Calculated properties

Q: What does r²SCAN+rVV10 give for the reaction [C4H9S]* + LaCp3 → C5H5* + [C4H9S]La(C5H5)2* (LaCp3 = tris(cyclopentadienyl)lanthanum) at a full inhibitor layer of butanethiol (bound by BuSH + OH* → C4H9S* + H2O; 3.3 per nm²) on amorphous HfO2 with 6.7 OH per nm² (1.19 nm² cell) (remark: not checked against measurements; an unconfirmed saddle; one patch of a glass that a learned potential made)?
A: The transition-state energy referenced to the reactants at infinite separation is 0.02 eV and the transition-state energy relative to the adsorbed state is 1.21 eV.

Q: What does transition-state theory on optB88-vdW//r²SCAN+rVV10 give for H2 adsorbed on a full inhibitor layer of 1,3-dimethylimidazol-2-ylidene (bound by IMe → C5H7N2* + ½ H2; 3.8 per nm²) on bare Ru(0001) surface (1.57 nm² cell) (remark: r2SCAN+rVV10 missed its lab check on layers' densities and losses)?
A: The log10 of the molecular desorption rate constant in s⁻¹ at 150 °C is 12.4, the log10 of the molecular desorption rate constant in s⁻¹ at 250 °C is 12.4, the log10 of the molecular desorption rate constant in s⁻¹ at 350 °C is 12.3 and the log10 of the molecular desorption rate constant in s⁻¹ at 450 °C is 12.3.

Task: estimate the transition-state theory on r²SCAN+rVV10 result for the reaction [C4H9S]* + Si2Cl6 → Cl* + [C4H9S]Si(SiCl3)Cl2 at a full inhibitor layer of butanethiol (bound by BuSH → C4H9S* + ½ H2; 5.6 per nm²), less one molecule per cell, on bare TiN(100) slab (1.78 nm² cell, gas at 10 Pa) (remark: not checked against measurements; other bonds change too; the reference layer relaxed to a lower form; with estimated vibrations).
Answer: log10 of the rate constant of the reverse reaction in s⁻¹ at 400 °C 0.9

Q: What does rev-vdW-DF2//r²SCAN+rVV10 give for H2O adsorbed on a full inhibitor layer of (diethylamino)trimethylsilane (bound by SiMe3(NEt2) → SiC7H18N* + ½ H2; 2.0 per nm²) on bare W(110) surface (1.48 nm² cell) (remark: r2SCAN+rVV10 missed its lab check on layers' densities and losses)?
A: The ΔE$_{ads}$ for the molecularly adsorbed state (negative = stable) is -0.21 eV.

Task: estimate the transition-state theory on rev-vdW-DF2//r²SCAN+rVV10 result for tricarbonyl(trimethylenemethane)ruthenium adsorbed on a full inhibitor layer of imidazole (bound by imidazole → C3H3N2* + ½ H2; 6.1 per nm²) on bare Cu(111) (1.48 nm² cell, gas at 10 Pa) (remark: not checked against measurements; with estimated vibrations).
Answer: log10 of the equilibrium fractional coverage by the intact molecule at 250 °C, ignoring reactions -10.7

Q: What does transition-state theory on HSE06-D3(BJ)//r²SCAN+rVV10 give for the reaction C6H6O3P* + H* → C6H6 + HO3P* at a full inhibitor layer of phenylphosphonic acid (bound by PhPO3H2 + OH* → PC6H6O3* + H2O; 3.4 per nm²) on amorphous SiO2 with 4.1 OH per nm² (1.45 nm² cell) (remark: r2SCAN+rVV10 missed its lab check on layers' densities and losses; one patch of a glass that a learned potential made; other bonds change too; the slab has a lower form; with estimated vibrations)?
A: The log10 of the forward rate constant in s⁻¹ at 250 °C is -19.8.

Q: What does transition-state theory on ωB97M-V//r²SCAN+rVV10 give for the reaction O-[C3H9Si]* + Hf(NMe2)4 → O-Hf(NMe2)3* + [C3H9Si]NMe2 (Hf(NMe2)4 = tetrakis(dimethylamido)hafnium) at a full inhibitor layer of (dimethylamino)trimethylsilane (bound by SiMe3(NMe2) + H* → SiC3H9* + C2H7N; 2.5 per nm²), less one molecule per cell, on NH$_2$/OH/NH-terminated amorphous Si$_2$N$_2$O (1.7, 3.4 and 3.4 groups/nm², respectively) (1.18 nm² cell, gas at 10 Pa) (remark: not checked against measurements; from a constrained structure, not a true saddle; its edge-sharing tetrahedra may be unusually reactive; one patch of a glass that a learned potential made; the slab has a lower form; with estimated vibrations)?
A: The log10 of the net rate per site in s⁻¹ at 150 °C, ignoring competing reactions is -24.9, the log10 of the net rate per site in s⁻¹ at 250 °C, ignoring competing reactions is -21.4 and the log10 of the net rate per site in s⁻¹ at 350 °C, ignoring competing reactions is -19.1.

Q: What does HSE06-D3(BJ)//r²SCAN+rVV10 give for the reaction [C7H5O2]* + MoO2Cl2 → Cl* + [C7H5O2]MoO2Cl at a full inhibitor layer of benzoic acid (bound by PhCOOH + NH2* → C7H5O2* + NH3; 4.3 per nm²), less one molecule per cell, on amorphous Si$_3$N$_4$ surface with 4.3 NH$_2$ nm⁻² and 4.3 NH nm⁻² (1.16 nm² cell) (remark: not checked against measurements; its edge-sharing tetrahedra may be unusually reactive; one patch of a glass that a learned potential made; the slab has a lower form)?
A: The reaction energy before product desorption, relative to the separated reactants is -0.15 eV.

Task: estimate the transition-state theory on optB88-vdW//r²SCAN+rVV10 result for the reaction O-H* + MoF6 → O-MoF5* + HF (with that O pulled off the surface in the product's settled form) on wurtzite ZnO(0001) surface hydroxylated with 5.6 OH/nm² at bridging sites (1.08 nm² cell, gas at 10 Pa) (remark: r2SCAN+rVV10 missed its lab check on sticking probabilities; the polar slab has an unscreened field; the saddle may be that of another motion).
Answer: log10 of the rate constant of the reverse reaction in s⁻¹ at 250 °C 10.2 and decadic logarithm of the reaction probability per incident molecule at 250 °C 0.0

Q: What does transition-state theory on HSE06-D3(BJ)//r²SCAN+rVV10 give for the reaction Ru(EtCp)(C7H8)* + H2 → RuH(C7H8)* + EtCpH on wurtzite CoO(0001) with 5.7 bridging OH per nm² (a model of cobalt's native oxide), carrying the product of Ru(EtCp)2 → C14H17Ru* + H* (by C-H scission, and then H2O leaves to the gas, taking the surface's OH with it) (1.40 nm² cell, gas at 10 Pa) (remark: not checked against measurements; a higher saddle may lie on the way; a lower path may exist; a spin crossing wasn't calculated; the precursor's own reaction is doubtful)?
A: The Arrhenius activation energy for reaction from the adsorbed state (250 °C) is 2.28 eV, the log10(k/s⁻¹) from the adsorbed state at 250 °C is -11.6, the log10 of the rate constant of the reverse reaction in s⁻¹ at 250 °C is 4.9 and the decadic logarithm of the reaction probability per incident molecule at 250 °C is -24.0.

Q: What does rev-vdW-DF2//r²SCAN+rVV10 give for the reaction MoF6 → MoF5* + F* on bare NiAl(110) slab (0.92 nm² cell) (remark: not checked against measurements; other bonds change too)?
A: The adsorbed-product state energy with respect to the isolated reactants (with annealing of the surface) is -2.95 eV.

Task: estimate the transition-state theory on rev-vdW-DF2//r²SCAN+rVV10 result for the reaction Ge-H* + HfCl4 → Ge-Cl* + HfHCl3 on Ge(100)-(2×1) with H-Ge-Ge-H surface dimers (one H per dimer atom) (1.28 nm² cell, gas at 10 Pa) (remark: this method missed its lab check on sticking probabilities).
Answer: log10 of the net rate per site in s⁻¹ at 150 °C, ignoring competing reactions -9.3, log10 of the net rate per site in s⁻¹ at 250 °C, ignoring competing reactions -7.0, log10 of the net rate per site in s⁻¹ at 350 °C, ignoring competing reactions -5.8 and log10 of the net rate per site in s⁻¹ at 450 °C, ignoring competing reactions -5.0

Task: estimate the r²SCAN+rVV10 result for the reaction Si-H* + Hf(MeCp)2Me(OMe) → Si-Me* + HfH(MeCp)2(OMe) (Hf(MeCp)2Me(OMe) = methoxo(methyl)bis(methylcyclopentadienyl)hafnium) on H-terminated 4H-SiC(0001) (one H per surface Si atom) (0.98 nm² cell) (remark: on the hexagonally stacked one of this polytype's two terraces).
Answer: Si–C separation at the saddle point for the bond that forms 2.12 Å, Hf–H separation at the saddle point for the bond that forms 2.51 Å, d$_{TS}$(Si–H) of the bond cleaved in the reaction 1.64 Å and lower limit of the transition-state imaginary frequency 66 cm⁻¹

Task: estimate the transition-state theory on r²SCAN+rVV10 result for the reaction Mo(CO)6 → Mo(CO)5* + CO* at a full inhibitor layer of 3-hexyne (bound by hexyne → C6H9* + ½ H2; 3.3 per nm²) on bare Mo(110) surface (1.54 nm² cell, gas at 10 Pa) (remark: not checked against measurements; an unconfirmed saddle; with estimated vibrations).
Answer: log10 of the net rate per site in s⁻¹ at 150 °C, ignoring competing reactions -17.5, log10 of the net rate per site in s⁻¹ at 250 °C, ignoring competing reactions -14.9 and log10 of the net rate per site in s⁻¹ at 350 °C, ignoring competing reactions -13.0

Q: What does rev-vdW-DF2//r²SCAN+rVV10 give for the reaction Ge-H* + Ru(EtCp)2 → Ge-Ru(EtCp)* + EtCpH (Ru(EtCp)2 = bis(ethylcyclopentadienyl)ruthenium) at a full inhibitor layer of (dimethylamino)trimethylsilane (bound by SiMe3(NMe2) + H* → SiC3H9* + C2H7N; 3.3 per nm²) on Si$_{0.5}$Ge$_{0.5}$(100) with Si-OH and Ge-H on every dimer, zigzagging between the two sides of the row (1.22 nm² cell) (remark: not checked against measurements; a structure isn't fully relaxed; from a constrained structure, not a true saddle; one random arrangement of the alloy)?
A: The transition-state energy referenced to the reactants at infinite separation is 6.02 eV, the transition-state energy relative to the adsorbed state is 6.52 eV and the ΔE‡ shift of the TS level by the inhibitor (inhibited − uninhibited, best site on each) is 5.03 eV.

Q: What does ωB97M-V//r²SCAN+rVV10 give for the reaction O-H* + Ru(EtCp)(dmpd) → O-Ru(dmpd)* + EtCpH (Ru(EtCp)(dmpd) = (2,4-dimethylpentadienyl)(ethylcyclopentadienyl)ruthenium) on hydroxylated m-ZrO$_2$($\bar{1}$11) surface (4.5 bridging OH/nm²) (1.33 nm² cell) (remark: r2SCAN+rVV10 missed its lab check on barriers; crowded by its periodic images)?
A: The transition-state energy relative to the adsorbed state is 2.29 eV and the transition-state energy referenced to the reactants at infinite separation is 1.14 eV.

Task: estimate the transition-state theory on r²SCAN+rVV10 result for H2O adsorbed on a full inhibitor layer of butanal (bound by butanal → C4H7O* + H*; 3.8 per nm²) on bare C54-phase TiSi$_2$(001) (1.57 nm² cell) (remark: this method missed its lab check on layers' densities and losses; the slab has a lower form).
Answer: activation energy for molecular desorption from the Arrhenius equation at 250 °C 0.41 eV, log10 of the prefactor of molecular desorption in s⁻¹ at 250 °C 14.4, log10 of the molecular desorption rate constant in s⁻¹ at 150 °C 9.6, log10 of the molecular desorption rate constant in s⁻¹ at 250 °C 10.5, log10 of the molecular desorption rate constant in s⁻¹ at 350 °C 11.1 and log10 of the molecular desorption rate constant in s⁻¹ at 450 °C 11.6

Q: What does r²SCAN+rVV10 give for the reaction O-H* + Ru(EtCp)2 → O-Ru(EtCp)* + EtCpH (Ru(EtCp)2 = bis(ethylcyclopentadienyl)ruthenium) at a full inhibitor layer of pyridine (bound by pyridine → pyridine*; 1.9 per nm²), less one molecule per cell, on disordered RuO2 layer on Ru(0001), with 3.8 OH per nm² (a model of ruthenium's native oxide) (1.57 nm² cell) (remark: not checked against measurements; one patch of a glass that a learned potential made)?
A: The transition-state energy referenced to the reactants at infinite separation is 0.42 eV, the transition-state energy relative to the adsorbed state is 1.84 eV, the ΔE‡ shift of the TS level by the inhibitor (inhibited − uninhibited, best site on each) is 0.14 eV, the reaction energy before product desorption, relative to the separated reactants is -0.22 eV and the reaction energy from the separated reactants to the separated products is 1.16 eV.

Q: What does transition-state theory on r²SCAN+rVV10 give for the reaction [C4H9O3P]H* + Ru(EtCp)2 → [C4H9O3P]Ru(EtCp)* + EtCpH (Ru(EtCp)2 = bis(ethylcyclopentadienyl)ruthenium) at a full inhibitor layer of butylphosphonic acid (bound by BuPO3H2 → PC4H10O3* + ½ H2; 5.4 per nm²) on bare Co(0001) surface (1.47 nm² cell, gas at 10 Pa) (remark: not checked against measurements; from a constrained structure, not a true saddle; the final products' energy is unknown; with estimated vibrations)?
A: The log10 of the net rate per site in s⁻¹ at 150 °C, ignoring competing reactions is -84.9, the log10 of the net rate per site in s⁻¹ at 250 °C, ignoring competing reactions is -69.0 and the log10 of the net rate per site in s⁻¹ at 350 °C, ignoring competing reactions is -58.1.

Task: estimate the transition-state theory on r²SCAN+rVV10 result for the reaction SiMe2Cl2 → SiMe2Cl* + Cl* (with one of the surface's OH pulled off it and onto the Si in the product's settled form, so that the unit has no bond to the surface; SiMe2Cl2 = dichlorodimethylsilane) on amorphous Al2O3 with 7.2 OH per nm² (1.11 nm² cell, gas at 10 Pa) (remark: this method missed its lab check on sticking probabilities; a lower path may exist; one patch of a glass that a learned potential made; the slab has a lower form; with estimated vibrations).
Answer: log10 of the frequency factor for reaction of the adsorbed molecule in s⁻¹ at 250 °C 13.0 and log10(k/s⁻¹) from the adsorbed state at 250 °C 1.2

Q: What does transition-state theory on HSE06-D3(BJ)//r²SCAN+rVV10 give for the reaction [C2H3O2]* + HfCl4 → Cl* + [C2H3O2]HfCl3* at a full inhibitor layer of acetic acid (bound by AcOH + OH* → C2H3O2* + H2O; 5.6 per nm²) on native copper oxide modeled as Cu$_2$O(100) with 5.6 bridging OH nm⁻² (1.43 nm² cell, gas at 10 Pa) (remark: not checked against measurements; from a constrained structure, not a true saddle; in the adsorbed product the ligand only bridges to the surface; the product can fall back, so it assumes a further step that takes 1 s; the top lies beyond the product, and no barrier on the way was located; with estimated vibrations)?
A: The log10 of the net rate per site in s⁻¹ at 250 °C, ignoring competing reactions is -4.1.

Q: What does transition-state theory on rev-vdW-DF2//r²SCAN+rVV10 give for tricarbonyl(cycloheptatriene)molybdenum adsorbed on distorted bare cubic TaN(100) surface (1.54 nm² cell) (remark: not checked against measurements; a structure isn't fully relaxed; its electronic state is in doubt; the adsorbed molecule has a nearly broken bond; the ideal slab's distortion is peculiar to this cell)?
A: The activation energy for molecular desorption from the Arrhenius equation at 250 °C is 3.24 eV, the log10 of the molecular desorption rate constant in s⁻¹ at 150 °C is -17.6, the log10 of the molecular desorption rate constant in s⁻¹ at 250 °C is -10.2, the log10 of the molecular desorption rate constant in s⁻¹ at 350 °C is -5.2 and the log10 of the molecular desorption rate constant in s⁻¹ at 450 °C is -1.6.